First-principles data

Crystal	Symmetry	Functional	Energy separation ΔE to the next valence band [eV]
Ge1 S4 Tl2 Zn1	I-42m, #121	r2SCAN+rVV10	0.83
At1 La2 N1 O1	C2/m, #12	r2SCAN+rVV10	0.13
H3 La1 S3	P6_3/m, #176	DFT-r2SCAN	0.70
RbTmHgTe3 (rubidium thulium mercury telluride)	Cmcm, #63	r2SCAN+rVV10	0.11
Ca3In2As4 (calcium indium arsenide)	C2/c, #15	r2SCAN+rVV10	0.40
As1 Co1 O6 Zn2	C2/c, #15	r2SCAN+U	0.05
ZrSn2Br8	C2/m	r2SCAN+rVV10	0.11
Rb3SrCd2Br9 (rubidium strontium cadmium bromide)	P-3m1, #164	r2SCAN+rVV10	0.00
C10H10K2O8S2	P2_1/c, #14	r2SCAN+rVV10	0.07
K3CaMg2H9	P-3m1	DFT-r2SCAN	0.17
C3H6S4	P2_1/c, #14	r2SCAN+rVV10	0.00
PbCd3Cl8 (lead cadmium chloride)	R-3m, #166	r2SCAN+rVV10	0.69
Ca2SnBr6	R-3m	r2SCAN+rVV10	1.03
Li4Dy3ScS8 (lithium dysprosium scandium sulfide)	R-3m, #166	DFT-r2SCAN	0.01
lead tetroxide	P4_2/mbc, #135	DFT-r2SCAN	0.00
BaYCuTe3	Cmcm	r2SCAN+rVV10	0.01